Simulation summary

compound & symmetry & case & method & remark & calculated band gap [eV] & expt. \\
\hline
orthorhombic La$_4$Se$_3$S$_2$O$_2$ & Amm2, No. 38 & at 1 GPa & AM05 & - & 1.18 & - \\
tetragonal SrBaOsO$_4$ & I4mm, No. 107 & - & HSE06 & - & 0.00 & - \\
zincblende CdS & F-43m, No. 216 & -1.5% biaxial strain in the (110) plane, other dimensions held & B3PW91 & - & 2.39 & unstrained CdS (zincblende, F-43m): band gap = 2.4 eV (300 K, direct) \\
Cu2FeH6 & Fm-3m & - & r²SCAN & - & 0.00 & - \\
cubic AlGe$_2$TaO$_6$ & Fm-3m, No. 225 & at 4 GPa & BLYP & - & 2.14 & - \\
BSbO4 & P3121 & - & HSEsol & - & 3.97 & - \\
PbFCl-type SrFCl & - & -1.2% biaxial strain in the (001) plane & revPBE & - & 6.01 & - \\
tetragonal HfGeO$_4$ & I-4m2, No. 119 & - & GW (G₀W₀@PBE) & - & 4.97 & - \\
orthorhombic SnMgO$_2$ & Imma, No. 74 & - & HSE06 & - & 2.58 & - \\
PbSc2ZrO6 & R32 & - & HSEsol & - & 3.45 & - \\
trigonal InGa$_2$Al$_3$N$_6$ & P31m, No. 157 & - & PBE+D3 & - & 2.10 & - \\
hexagonal LaCu$_3$Pt$_2$ & P6/mmm, No. 191 & -1.6% uniaxial strain along [1-100] & vdW-DF2 & - & 0.00 & - \\
As2Se3 & - & sheet, +2.4% uniaxial strain in its plane, at right angles to a shortest lattice vector & GGA-PBE & - & 0.64 & - \\
SnGeO4 & P2/c & - & B3LYP & - & 3.82 & - \\
collapsed tetragonal LaFe$_2$As$_2$ & - & - & GGA-PBEsol & - & 0.00 & band gap = 0 eV (ThCr2Si2 type, a metal, no gap) \\
trigonal BeCdNCl & P3m1, No. 156 & at 5 GPa & r²SCAN & - & 0.86 & - \\
orthorhombic Ti$_2$TaMo$_3$ & Cmmm, No. 65 & +1% biaxial strain in the (001) plane & GGA-PBEsol & - & 0.00 & - \\
orthorhombic ZrTaSi$_2$ & Pmmm, No. 47 & - & PW91 & - & 0.00 & - \\
W$_2$MoTe$_6$ & - & sheet & HSEsol & - & 1.66 & - \\
hexagonal KCo$_2$Mg$_9$ & P6/mmm, No. 191 & - & GGA-PBEsol & - & 0.00 & - \\
Fe4InAlB4 & Cmmm & - & AM05 & not the ground state & 0.00 & - \\
monoclinic Hf$_2$ZrTiSi$_4$ & Pm, No. 6 & -0.8% biaxial strain in the (010) plane & RPBE & - & 0.00 & - \\
monoclinic Pb$_3$Ti$_2$SnO$_9$ & Cm, No. 8 & - & GGA-PBEsol & - & 2.25 & - \\
K2CuSbCl6 & Fm-3m & on the lattice of K2CuSbBr6 & GGA-PBEsol & - & 0.63 & - \\